* Mg2TeSe in I-42d, N on Se's site, in the growth that favours it most: r2SCAN+rVV10 with HSE06 band edges (remark: further charges may be stable) defect formation enthalpy with the Fermi energy at midgap 1.19 eV
* (100)-oriented MgBeSi2P4 surface in I-4, terminated by 2 P, with MgBeSi2 beneath: DFT-r2SCAN calculated E_gap at the surface 1.06 eV
* (001)-oriented AgRh(SO4)2 surface in C2/m, terminated by half a plane of Ag, with O beneath: DFT-r2SCAN outward relaxation of surface Ag atoms relative to the slab center -0.28 Å
* alphaII-oxovanadium(V) phosphate, Va_O, growth environment most conducive to this defect, lattice site 2c (0.25, 0.25, 0.75): r2SCAN+rVV10 with HSE06 band edges (remark: further charges may be stable) formation energy at the VBM for charge state +2 -3.12 eV, formation energy at the VBM for charge state +1 -1.74 eV